Calculated properties

wurtzite GaN with 4.17% Ca and 4.17% Ge on the cation sublattice, no applied stress, one SQS realization with cell contents Ga44Ca2Ge2N48; r2SCAN+rVV10; effective coordination number of N: 3.9; mean bond length of N: 1.946 Å
layered hexagonal (held flat) AlN with Ga on 16.7% of the cation sites and Lu on 16.7% of the cation sites, stress-free, one quasi-random Al32Ga8Lu8N48 cell; r2SCAN+rVV10; effective coordination number of N: 4.3; mean bond length of N: 1.990 Å
magnesium and tantalum co-doped zinc blende GaN, 16.7 at.% Mg and 8.33 at.% Ta on the cation sublattice, no applied stress, one SQS realization with cell contents Ga36Mg8Ta4N48; r2SCAN+rVV10; effective coordination number of N: 3.9; mean bond length of N: 1.963 Å
Mg-Hf co-doped h-BN-like AlN (16.7% Mg, 16.7% Hf of cation sites), constrained to be planar, lattice-matched in plane to wurtzite (0001), biaxially strained by -3%, one SQS supercell (Al32Mg8Hf8N48); r2SCAN+rVV10; effective coordination number of N: 3.2; mean bond length of N: 1.827 Å
Be-Zr co-doped h-BN-like GaN (25% Be, 25% Zr of cation sites), constrained to be planar, no applied stress, one SQS realization with cell contents Ga24Be12Zr12N48; r2SCAN+rVV10; effective coordination number of N: 3.2; mean bond length of N: 1.902 Å
B1-phase AlN with In occupying 8.33% and Gd occupying 8.33% of cation sites, no applied stress, one SQS realization with cell contents Al40In4Gd4N48; r2SCAN+rVV10; effective coordination number of N: 5.5; mean bond length of N: 2.072 Å
B1-phase GaN with Be occupying 4.17% and Zr occupying 4.17% of cation sites, no applied stress, one SQS realization with cell contents Ga44Be2Zr2N48; r2SCAN+rVV10; effective coordination number of N: 5.6; mean bond length of N: 2.088 Å
B1-phase GaN with Be occupying 12.5% and Si occupying 12.5% of cation sites, no applied stress, one SQS realization with cell contents Ga36Be6Si6N48; r2SCAN+rVV10; effective coordination number of N: 4.9; mean bond length of N: 1.999 Å